DFT (r2SCAN) predicts that antipolar orthorhombic (Pbca) Hf0.5Zr0.5O2 with Ga on 12.5% of the cation sites and compensating vacancies on 3.12% of the O sites (clamped to the polar phase's (111) plane at 0% biaxial strain, in its own lowest orientation, one quasi-random Hf14Zr14Ga4O62 cell) (remark: not checked against measurements) has an energy relative to the polar Pca21 film of 28.6 meV per formula unit.
r2SCAN+rVV10 predicts that Pca2₁ ZrO2 with 6.25% Sn on the cation sites (clamped to the polar phase's (111) plane at +2% biaxial strain, in its own lowest orientation, one quasi-random Zr30Sn2O64 cell) (remark: not checked against measurements) has an energy relative to the polar Pca21 film of 0.0 meV per formula unit.
HSE06 on r2SCAN+rVV10 geometries gives La-substituted Pbca ZrO2 (antipolar orthorhombic), La/(all cations) = 6.25%, compensating O vacancy site fraction = 1.56% (clamped to the polar phase's (001) plane at 0% biaxial strain, in its own lowest orientation, one quasi-random Zr30La2O63 cell) (remark: not checked against measurements) an energy relative to the polar Pca21 film of 1.5 meV per formula unit.
DFT (LDA) gives Hf0.5Zr0.5O2 with the monoclinic P21/c structure and 12.5% cationic substitution by Ce (clamped to the polar phase's (111) plane at +2% biaxial strain, in its own lowest orientation, one quasi-random Hf14Zr14Ce4O64 cell) (remark: not checked against measurements) an energy relative to the polar Pca21 film of 4.0 meV per formula unit.
DFT (r2SCAN) predicts that t-ZrO2:Zn (P42/nmc) with 3.12% Zn on the cation sublattice and 1.56% charge-compensating V_O on the O sublattice (clamped to the polar phase's (111) plane at 0% biaxial strain, in its own lowest orientation, one quasi-random Zr31ZnO63 cell) (remark: the same calculation in r2SCAN+rVV10 missed its lab check) has an energy relative to the polar Pca21 film of 17.2 meV per formula unit.
DFT (r2SCAN) predicts that Lu-doped m-Hf0.5Zr0.5O2 (P21/c), 6.25 cat% Lu, with 1.56% compensating O vacancies (clamped to the polar phase's (001) plane at +2% biaxial strain, in its own lowest orientation, one quasi-random Hf15Zr15Lu2O63 cell) (remark: not checked against measurements) has an energy relative to the polar Pca21 film of -80.9 meV per formula unit.
DFT-PBEsol predicts that polar orthorhombic (Pca21) ZrO2 with Ba on 6.25% of the cation sites and compensating vacancies on 3.12% of the O sites (clamped to the polar phase's (001) plane at 0% biaxial strain, in its own lowest orientation, one quasi-random Zr30Ba2O62 cell) (remark: not checked against measurements) has an energy relative to the polar Pca21 film of 0.0 meV per formula unit.
DFT (r2SCAN) gives tetragonal (P42/nmc) HfO2 with La on 6.25% of the cation sites and compensating vacancies on 1.56% of the O sites (clamped to the polar phase's (001) plane at -2% biaxial strain, in its own lowest orientation, one quasi-random Hf30La2O63 cell) (remark: the same calculation in r2SCAN+rVV10 missed its lab check; the tetragonal cell is distorted, and is tetragonal only on average) an energy relative to the polar Pca21 film of 32.0 meV per formula unit.
DFT (r2SCAN) gives oxygen-deficient ferroelectric o-phase ZrO2 (Pca2_1), uncompensated, O-site vacancy fraction 3.12% (clamped to the polar phase's (111) plane at +2% biaxial strain, in its own lowest orientation, Zr32O62 cell) (remark: not checked against measurements) an energy relative to the polar Pca21 film of 0.2 meV per formula unit.
DFT (LDA) gives Gd-doped m-HfO2 (P21/c), 6.25 cat% Gd, with 1.56% compensating O vacancies (clamped to the polar phase's (001) plane at +3% biaxial strain, in its own lowest orientation, one quasi-random Hf30Gd2O63 cell) (remark: not checked against measurements) an energy relative to the polar Pca21 film of -103.7 meV per formula unit.
DFT (r2SCAN) gives N-substituted o-HfO2 (Pca2₁, polar) with N on 3.12% of anion sites and compensating vacancies on 1.56% of O sites (clamped to the polar phase's (111) plane at 0% biaxial strain, in its own lowest orientation, Hf32O61N2 cell) (remark: not checked against measurements) an energy relative to the polar Pca21 film of 0.0 meV per formula unit.
r2SCAN+rVV10 gives tetragonal (P42/nmc) HfO2 doped with 12.5 at.% Ce (cation basis) (clamped to the polar phase's (001) plane at -2% biaxial strain, in its own lowest orientation, one quasi-random Hf28Ce4O64 cell) (remark: this method missed its lab check; the tetragonal cell is distorted, and is tetragonal only on average) an energy relative to the polar Pca21 film of 40.0 meV per formula unit.
r2SCAN+rVV10 predicts that tetragonal P42/nmc ZrO2 with La and Ta substituting 6.25% and 6.25% of the cations, respectively (clamped to the polar phase's (001) plane at -2% biaxial strain, in its own lowest orientation, one quasi-random Zr28La2Ta2O64 cell) (remark: this method missed its lab check) has an energy relative to the polar Pca21 film of -7.0 meV per formula unit.
HSE06 on r2SCAN+rVV10 geometries predicts that polar orthorhombic (Pca21) Hf0.5Zr0.5O2 (clamped to the polar phase's (101) plane at +2% biaxial strain, in its own lowest orientation, one quasi-random Hf16Zr16O64 cell) (remark: not checked against measurements) has an energy relative to the polar Pca21 film of 0.0 meV per formula unit.
DFT (LDA) predicts that Sc-doped polar orthorhombic HfO2 (Pca2₁) with Sc on 6.25% of cation sites and charge-compensating vacancies on 1.56% of O sites (clamped to the polar phase's (111) plane at 0% biaxial strain, in its own lowest orientation, one quasi-random Hf30Sc2O63 cell) (remark: not checked against measurements) has an energy relative to the polar Pca21 film of -0.2 meV per formula unit.
DFT-PBEsol predicts that La,Ta-codoped polar orthorhombic HfO2 (Pca2₁) with 6.25% La and 6.25% Ta on the cation sites (clamped to the polar phase's (001) plane at -2% biaxial strain, in its own lowest orientation, one quasi-random Hf28La2Ta2O64 cell) (remark: not checked against measurements) has an energy relative to the polar Pca21 film of -22.0 meV per formula unit.
DFT (r2SCAN) gives tetragonal (P42/nmc) HfO2 with Al on 12.5% of the cation sites and compensating vacancies on 3.12% of the O sites (clamped to the polar phase's (001) plane at 0% biaxial strain, in its own lowest orientation, one quasi-random Hf28Al4O62 cell) (remark: the same calculation in r2SCAN+rVV10 missed its lab check; a more distorted form of the stress-free polar phase is lower; the tetragonal cell is distorted, and is tetragonal only on average) an energy relative to the polar Pca21 film of -40.0 meV per formula unit.
DFT-PBEsol predicts that In-doped m-HfO2 (P21/c), 6.25 cat% In, with 1.56% compensating O vacancies (clamped to the polar phase's (111) plane at 0% biaxial strain, in its own lowest orientation, one quasi-random Hf30In2O63 cell) (remark: not checked against measurements; the monoclinic phase is strongly distorted) has an energy relative to the polar Pca21 film of 29.3 meV per formula unit.
DFT-PBEsol gives monoclinic (P21/c) HfO2 with La on 12.5% of the cation sites and compensating vacancies on 3.12% of the O sites (clamped to the polar phase's (001) plane at 0% biaxial strain, in its own lowest orientation, one quasi-random Hf28La4O62 cell) (remark: not checked against measurements) an energy relative to the polar Pca21 film of -10.2 meV per formula unit.
r2SCAN+rVV10 predicts that t-Hf0.5Zr0.5O2:Ba (P42/nmc) with 3.12% Ba on the cation sublattice and 1.56% charge-compensating V_O on the O sublattice (clamped to the polar phase's (111) plane at -3% biaxial strain, in its own lowest orientation, one quasi-random Zr16Hf15BaO63 cell) (remark: this method missed its lab check; the tetragonal cell is distorted, and is tetragonal only on average) has an energy relative to the polar Pca21 film of -21.8 meV per formula unit.
DFT-PBEsol gives Y-doped m-HfO2 (P21/c), 12.5 cat% Y, with 3.12% compensating O vacancies (clamped to the polar phase's (001) plane at +2% biaxial strain, in its own lowest orientation, one quasi-random Hf28Y4O62 cell) (remark: not checked against measurements) an energy relative to the polar Pca21 film of -63.5 meV per formula unit.
DFT (r2SCAN) gives Nd-doped polar orthorhombic ZrO2 (Pca2₁) with Nd on 6.25% of cation sites and charge-compensating vacancies on 1.56% of O sites (clamped to the polar phase's (111) plane at +2% biaxial strain, in its own lowest orientation, one quasi-random Zr30Nd2O63 cell) (remark: not checked against measurements) an energy relative to the polar Pca21 film of 0.0 meV per formula unit.
r2SCAN+rVV10 gives polar orthorhombic (Pca21) HfO2 with Y on 6.25% of the cation sites and compensating vacancies on 1.56% of the O sites (clamped to the polar phase's (111) plane at +1% biaxial strain, in its own lowest orientation, one quasi-random Hf30Y2O63 cell) (remark: not checked against measurements) an energy relative to the polar Pca21 film of 0.0 meV per formula unit.
DFT-PBEsol predicts that In-substituted Pbca ZrO2 (antipolar orthorhombic), In/(all cations) = 6.25%, compensating O vacancy site fraction = 1.56% (clamped to the polar phase's (001) plane at 0% biaxial strain, in its own lowest orientation, one quasi-random Zr30In2O63 cell) (remark: not checked against measurements) has an energy relative to the polar Pca21 film of -7.5 meV per formula unit.
r2SCAN+rVV10 gives the antipolar o-phase of ZrO2 with space group P 2_1/b 2_1/c 2_1/a (Pbca) (clamped to the polar phase's (101) plane at +3% biaxial strain, in its own lowest orientation) (remark: not checked against measurements) an energy relative to the polar Pca21 film of -4.6 meV per formula unit.
HSE06 on r2SCAN+rVV10 geometries predicts that t-HfO2:Er (P42/nmc) with 6.25% Er on the cation sublattice and 1.56% charge-compensating V_O on the O sublattice (clamped to the polar phase's (111) plane at 0% biaxial strain, in its own lowest orientation, one quasi-random Hf30Er2O63 cell) (remark: the same calculation in r2SCAN+rVV10 missed its lab check; the tetragonal cell is distorted, and is tetragonal only on average) has an energy relative to the polar Pca21 film of 36.9 meV per formula unit.
r2SCAN+rVV10 gives antipolar orthorhombic (Pbca) Hf0.5Zr0.5O2 with Sr on 3.12% of the cation sites and compensating vacancies on 1.56% of the O sites (clamped to the polar phase's (001) plane at -2% biaxial strain, in its own lowest orientation, one quasi-random Zr16Hf15SrO63 cell) (remark: not checked against measurements) an energy relative to the polar Pca21 film of -46.7 meV per formula unit.
DFT (r2SCAN) predicts that polar orthorhombic (Pca21) ZrO2 with Sr on 6.25% of the cation sites and compensating vacancies on 3.12% of the O sites (clamped to the polar phase's (111) plane at -2% biaxial strain, in its own lowest orientation, one quasi-random Zr30Sr2O62 cell) (remark: not checked against measurements) has an energy relative to the polar Pca21 film of 0.0 meV per formula unit.
DFT-PBEsol predicts that (Al, Ta) co-doped monoclinic HfO2 (P21/c) with 6.25% Al and 6.25% Ta on the cation sites (clamped to the polar phase's (001) plane at 0% biaxial strain, in its own lowest orientation, one quasi-random Hf28Al2Ta2O64 cell) (remark: not checked against measurements) has an energy relative to the polar Pca21 film of -45.6 meV per formula unit.
r2SCAN+rVV10 predicts that tetragonal (P42/nmc) Hf0.5Zr0.5O2 doped with 6.25 at.% Sn (cation basis) (clamped to the polar phase's (111) plane at 0% biaxial strain, in its own lowest orientation, one quasi-random Hf15Zr15Sn2O64 cell) (remark: this method missed its lab check) has an energy relative to the polar Pca21 film of 50.8 meV per formula unit.
r2SCAN+rVV10 predicts that Pca2₁ HfO2 with 12.5% Ti on the cation sites (clamped to the polar phase's (001) plane at -2% biaxial strain, in its own lowest orientation, one quasi-random Hf28Ti4O64 cell) (remark: not checked against measurements) has an energy relative to the polar Pca21 film of -19.3 meV per formula unit.
DFT-PBEsol gives HfO2 in the orthorhombic Pbcn structure with 6.25% Ti substitution on the cation sublattice (clamped to the polar phase's (001) plane at +2% biaxial strain, in its own lowest orientation, one quasi-random Hf30Ti2O64 cell) (remark: not checked against measurements) an energy relative to the polar Pca21 film of 105.7 meV per formula unit.